DFT results

With r²SCAN+rVV10, we obtain for AgSe3I (Pmna) a density of 5.50 g/cm³, an energy above competing phases of -10 meV/atom and a cohesive energy of 2.66 eV/atom. Calculations on K4V5O14 (C2) with r²SCAN+rVV10 yield a density of 2.93 g/cm³, an energy above competing phases of 32 meV/atom and a cohesive energy of 5.53 eV/atom. Calculations on LuCuSb2 (P4/nmm) with r2SCAN meta-GGA yield a density of 9.10 g/cm³, an energy above competing phases of 37 meV/atom, a cohesive energy of 3.90 eV/atom and a states at Fermi level of 0.28 per eV per atom. With r²SCAN+U, we obtain for Li2Sr3Fe4O11 (Cmmm) a density of 5.08 g/cm³, an energy above competing phases of 23 meV/atom and a states at Fermi level of 0.08 per eV per atom. Calculations on ScPt4Al (I4/mmm) with r2SCAN meta-GGA yield a density of 15.41 g/cm³, an energy above competing phases of -21 meV/atom, a cohesive energy of 6.19 eV/atom and a states at Fermi level of 0.26 per eV per atom. Calculations on NiMn8Cl18 (P-3m1) with r²SCAN+U yield a density of 3.10 g/cm³ and an energy above competing phases of 25 meV/atom. With r2SCAN meta-GGA, we obtain for Sr3MnN3 (P63/m) a density of 4.49 g/cm³, an energy above competing phases of -24 meV/atom, a cohesive energy of 4.16 eV/atom and a states at Fermi level of 0.47 per eV per atom. With r2SCAN meta-GGA, we obtain for Ta2V3Co (P6_3/mmc) a density of 11.07 g/cm³, an energy above competing phases of -17 meV/atom, a cohesive energy of 5.95 eV/atom and a states at Fermi level of 0.68 per eV per atom. Calculations on Cs2LiCuCl4 (C2) with r2SCAN meta-GGA yield a density of 3.35 g/cm³, an energy above competing phases of 9 meV/atom and a cohesive energy of 3.32 eV/atom. With r2SCAN meta-GGA, we obtain for BaSmCuS3 (Cmcm) a density of 5.17 g/cm³ and an energy above competing phases of -68 meV/atom. With r²SCAN+rVV10, we obtain for HgPt2I6 (C2/c) a density of 6.76 g/cm³, an energy above competing phases of 43 meV/atom and a cohesive energy of 2.59 eV/atom. With r2SCAN meta-GGA, we obtain for Nb2Ru3Ge2 (R3m) a density of 9.49 g/cm³, an energy above competing phases of -60 meV/atom and a cohesive energy of 6.11 eV/atom. Calculations on TiH (titanium monohydride) (I-4m2) with DFT (PBEsol) yield a density of 4.28 g/cm³ and a states at Fermi level of 0.80 per eV per atom. Calculations on KCuO2 (Cmcm) with r2SCAN meta-GGA yield a density of 3.24 g/cm³, an energy above competing phases of -95 meV/atom and a cohesive energy of 3.77 eV/atom. Calculations on Hf5Os2Ir4Sn3 (R3m) with DFT (PBE) yield a density of 14.86 g/cm³ and a cohesive energy of 6.96 eV/atom. Calculations on NaVW2O8 (P2) with DFT (PBEsol) yield a density of 7.04 g/cm³ and a states at Fermi level of 0.37 per eV per atom.